DFT results

According to DFT (r2SCAN), Zr2InN in P63/mmc has a volume of 17 Å³ per atom. At the hybrid DFT (HSE06) level, As substituting for Ge in Y4SiGeS2 in I-4m2 (1 in 4) (remark: doubtful: it includes the strain energy of another functional's geometry) shows a substitution energy of -1.8 eV. At the rVV10 level, H6NC2OCl in P2_1/m shows a calculated widest gap near the Fermi level of 4.076 eV and a calculated gap between filled and empty levels of 4.076 eV. At the hybrid DFT (HSE06) level, Ti2NbSi6 in C222 shows a density of states within about 0.4 eV of the Fermi level of 0.249 states/eV per atom. At the DFT (r2SCAN) level, a neutral vacant niobium site in TiNbNi in Ima2 (24-atom cell, from the pure elements) shows a defect formation energy of 2.6 eV. At the AM05+U level, P substituting for O in H2MnOCl2 in Pnma (25% P) (remark: doubtful: the moment doesn't fit the electron count, so bands are partly filled on this k-mesh) shows a calculated widest gap near the Fermi level of 1.684 eV and a calculated gap between filled and empty levels of 0.000 eV. At the DFT (r2SCAN) level, neutral antisite germanium on the iridium sublattice (4-fold site) in Y4Ir7Ge6 in Im-3m (34-atom cell, from the pure elements) shows a defect formation energy of 1.1 eV. According to HSE06+D3, a sheet of H2HgNCl in Pmma (2 layers) has a height between the outermost atoms of 10.42 Å and a mean spacing of the layers of 4.691 Å. According to r2SCAN+rVV10, a phosphorus-for-arsenic substitution in Cu3AsS4 in I-42m (1 in 4) has a substitution energy of -0.6 eV. At the DFT (PBEsol) level, the Fe2Ni3Cu (101) surface in P4/mmm (12.1 Å film) shows a surface energy of 2.6 J/m². At the DFT (r2SCAN) level, CdAlInO4 in Imma (remark: doubtful) shows a hole mass (harmonic mean over directions) of 1.442 m_e. At the DFT (r2SCAN) level, an indium-for-copper substitution (site 3 of 3) in η2-AlCu (1 in 15) shows a substitution energy of 2.2 eV. At the r2SCAN+rVV10 level, a neutral Rb interstitial in Cs3RbBr4 in I4/mmm (32-atom cell, from the pure elements) shows a defect formation energy of 1.7 eV. At the DFT (r2SCAN) level, Y2NiN2 in I4/mmm shows a lattice constant a of 3.448 Å and a lattice constant c of 12.00 Å. According to vdW-DF2, BaRuO4F in C2/m has a largest spin moment on one atom of 0.523 μB. According to DFT (PBEsol), a neutral vacant copper site (7-fold site) in Ca3Cu7Ga2 in C2/m (36-atom cell) has a density of states within about 0.4 eV of the Fermi level of 0.469 states/eV per atom. According to hybrid DFT (HSE06), the TiSi2C3 (11-20) surface in P3m1 (6.3 Å film) has an ionization potential of 5.0 eV. At the r2SCAN+D3(BJ)-ATM level, the BeZnGe2As4 (100) surface in I-4 (8.3 Å film) shows an electron affinity of 4.7 eV. At the hybrid DFT (HSE06) level, a neutral strontium self-interstitial in SrAg2Te2 in P-3m1 (45-atom cell) shows a calculated widest gap near the Fermi level of 1.326 eV. According to DFT (PBEsol), Ba4Hg2AsP3 in Cm has an energy of mixing from Ba2HgAs2 and Ba2HgP2 in the Cmc21 structure of -2.304 meV/atom. According to PBE0, LiOsCl6 in C2/m has a calculated widest gap near the Fermi level of 2.670 eV, a calculated gap between filled and empty levels of 2.670 eV and a largest spin moment on one atom of 1.896 μB. According to MACE-MPA-0 (machine-learned potential), Ni2AuIn2 in P4/mbm has a volume of 17 Å³ per atom. According to r2SCAN+SOC, a lead-for-germanium substitution (next to 6 Pd and 3 Ti) in TiPdGe in P-62m (11.1% Pb) (remark: doubtful: the average over energy may be far from the value at the Fermi level itself, and can even change the other way) has a density of states within about 0.4 eV of the Fermi level of 0.582 states/eV per atom. According to optB88-vdW, a neutral In interstitial in In3Al5N6P2 in P3m1 (64-atom cell) has a density of states within about 0.4 eV of the Fermi level of 0.060 states/eV per atom. At the hybrid DFT (HSE06) level, an iron-for-gold substitution in Nb3Au2 in I4/mmm (1 in 10) (remark: doubtful: it includes the strain energy of another functional's geometry) shows a substitution energy of 1.0 eV. According to GAM, the AgInSn (110) surface in F-43m (7.0 Å film) (remark: doubtful: it includes the strain energy of another functional's geometry) has a surface energy of 0.3 J/m². At the HSE12s level, a neutral Ge-on-Si antisite in Sn2GeSi in P63mc (32-atom cell) shows a density of states within about 0.4 eV of the Fermi level of 0.151 states/eV per atom. According to optPBE-vdW, Ti2AlO5 in Cmcm has a density of states within about 0.4 eV of the Fermi level of 0.453 states/eV per atom. According to DFT (PBEsol), Nb4CoPtAl6 in P-3m1 has an energy of formation of -0.6 eV per atom. According to DSH, a neutral vacant gallium site (site 1 of 6) in Ga6P3As2Sb in Pm (24-atom cell) (remark: doubtful) has a calculated widest gap near the Fermi level of 0.745 eV, a net spin moment of the cell of 0.500 μB and a largest spin moment on one atom of 0.109 μB. According to vdW-DF-C09, the Mg3La3IrPd2 (10-10) surface in P-62m (13.0 Å film) has a work function of 2.3 eV. According to DFT (LDA), a neutral vacant sodium site in sodium hexafluorozirconate in P-31m (27-atom cell) has a net spin moment of the cell of 1 μB and a largest spin moment on one atom of 0.120 μB.